{"compound": "rhombohedral Ga₃B₄Sb₇", "space_group": "R3m, rhombohedral", "method": "PET-OMat-S (machine-learned potential)", "remark": "without LO-TO splitting", "ω_max(Γ) [1/cm]": 551}